Simulation summary

## Ge7S3Se4 (space group R3m), R3m order with 29% unlike pairs
DFT (PBEsol) results
E_f: -0.26 eV/atom

## CaMg2 (space group I4/mmm)
PET-OMAD-S (machine-learned potential) results
E_f: -0.06 eV/atom
measured: CaMg2 (Laves phase, P63/mmc): formation enthalpy -39.4 kJ/mol (298 K, acid solution calorimetry)